First-principles data

[r2SCAN] As at the Σ17 (530)[001] symmetric tilt grain boundary in bcc Mo, substituting on the most compressed Mo site, one solute atom per 0.87 nm² (remark: this method missed its lab check): segregation energy relative to a substitutional site in bulk Mo (negative = favorable segregation) = -0.85 eV